The (110) surface of CsCl-type CoSi (space group Pm-3m) (7.9 Å film) was studied in DFT (PBE) (remark: doubtful), where its net spin moment equals 0.1 Bohr magnetons per atom.
The (11-20) surface of CV2 (space group P-3m1) (7.2 Å film) was studied in DFT (PBEsol), where its net spin moment equals 0.2 Bohr magnetons per atom.